{"compound": "Rh self-diffusion along the coincidence interface of Rh(111) with N-terminated WC-type TaN(0001)", "system": "matched at 16:13 surface cells, rotated by 13.9°, TaN strained by 1.5% and 1.5%", "method": "GGA-PBEsol", "remark": "the same calculation in r2SCAN missed its lab check; an idealized interface; may depend on the cell's width", "diffusion barrier of the Rh self-interstitial along [-101] [eV]": 1.70, "diffusion barrier of the Rh self-interstitial along [1-21] [eV]": 1.70}